silicon (Si), Al_Si–Au_Si complex, μ_tot(q = -1) = 1 μB, μ_tot(q = -2) = 0 μB | HISS (remark: such values missed their lab check) | Franck–Condon energy E_FC in final charge state -1, from the ground-state geometry of initial charge state -2 0.16 eV | Huang–Rhys factor in charge state -1, starting from the geometry of charge state -2 9.7 | 1D effective phonon energy ħΩ, charge -1, -1/-2 CCD 16 meV | Franck–Condon energy E_FC in final charge state -2, from the ground-state geometry of initial charge state -1 0.15 eV | Huang–Rhys factor in charge state -2, starting from the geometry of charge state -1 9.5 | 1D effective phonon energy ħΩ, charge -2, -1/-2 CCD 16 meV
near-interface O dangling-bond defect (O bonded to two Hf) with additional H in a-HfO2/monolayer WSe2, 1.2 Å from interface 2 on the amorphous HfO2 side | r2SCAN+rVV10 (remark: one site in one model; a lower structure may be missing; not checked against measurements) | binding energy (positive if bound) relative to interstitial H 5.3 Å into the amorphous HfO2 (Fermi level at the VBM of monolayer WSe2) 1.52 eV | binding energy (positive if bound) relative to interstitial H 5.3 Å into the amorphous HfO2 (Fermi level at mid-gap of monolayer WSe2) 1.52 eV | binding energy (positive if bound) relative to interstitial H 5.3 Å into the amorphous HfO2 (Fermi level at the CBM of monolayer WSe2) 1.27 eV
amorphous In-Ga oxide (In:Ga = 2:1), In atom (bonded to 6 O; 3.08 Å from the defect) at an O vacancy holding two H (charge +2; as one H on metal and a hydroxyl; the missing O was bonded to 3 In and 1 Ga; nearest metals In at 2.1 Å, Ga at 2.1 Å, In at 2.4 Å, In at 2.6 Å and In at 3.3 Å) | r2SCAN meta-GGA (remark: such values missed their lab check, which had only other elements; a learned potential made the glass) | ¹¹⁵In quadrupolar coupling constant C_Q 132 MHz | quadrupolar asymmetry 0.09
amorphous Ga2O3 (a-Ga2O3), O atom (bonded to 3 Ga; 3.01 Å from the defect) at an O vacancy holding one H (charge -1; as H on metal; the missing O was bonded to 3 Ga; nearest metals Ga at 1.6 Å, Ga at 1.6 Å, Ga at 2.1 Å, Ga at 3.3 Å and Ga at 3.4 Å) | r2SCAN meta-GGA (remark: not checked against measurements; a learned potential made the glass; metals trap two of the electrons, and in HSE06 such forms are almost never as stable as charge +1; without the cell's charged background, about 0.2 eV higher per unit of positive charge; with the core hole its sign may differ) | O 1s binding energy shift in the initial-state approximation, relative to the O mean in the pristine film -0.04 eV | O 1s BE shift (initial state only, same atom, defective minus pristine) 0.08 eV
4H-SiC (P63mc) with B on 1.56% of the Si sites (7.6×10²⁰ cm⁻³), periodic array of neutral dopants, site beside 4 C (hexagonal), at the undoped r2SCAN lattice, site symmetry 3m | r2SCAN meta-GGA (remark: not checked against measurements; another form is close in energy, and other methods may prefer it) | change in Fermi level penetration into the valence band caused by the spin–orbit interaction (undoped host, rigid-band model, matched hole concentration) 0.004 eV
a-InGaZnO4 (cooling rate 3 K/ps), In atom (bonded to 5 O; 3.27 Å from the defect) at interstitial H (charge -1; as H on metal; nearest metals Zn at 1.6 Å, Zn at 1.7 Å, Ga at 2.7 Å, In at 2.9 Å and In at 3.3 Å) | LAK on r2SCAN geometries (remark: such values missed their lab check, which had only other elements; a learned potential made the glass; usually not the lowest form at this charge) | ¹¹⁵In quadrupolar coupling constant C_Q -234 MHz
w-Al0.67Sc0.33N(0001) capacitor (Pt(111) electrodes, shorted, V = 0), sharp-interface monodomain model, 16 cation planes, ordered supercell with zigzag minority-cation chains, Pt (fcc, Fm-3m) strained to the film's in-plane cell | LDA on r2SCAN+rVV10 geometries (remark: not checked against measurements) | out-of-plane electric field E_film (negative if opposed to the polarization P) 0.8 MV/cm
Ru(0001) whose terrace holds 4.0 F atoms per nm², etch step *RuF3 + *F → RuF4(g) (the Ru is an adatom, and takes F from the terrace), 1.01 nm^2 surface supercell | RPBE//r2SCAN+rVV10 (remark: not checked against measurements; a higher saddle may lie on the way; the open-shell product is less sure) | overall activation barrier including product desorption (maximum energy increase from any state to a subsequent one) 2.79 eV